DFT results

HfO2 (space group Pca21), Ti on Hf's site next to interstitial H, charge +2, spin 1/2, about C1 symmetry, nucleus: O with 3 Hf at 2.01 to 2.20 Å, 4.97 Å from the atom with the most spin by r2SCAN on HSE06 geometries (remark: the electron may be partly the host's own) → C_Q(¹⁷O) 1.69 MHz, net spin within the atom's Voronoi cell 0.025 electrons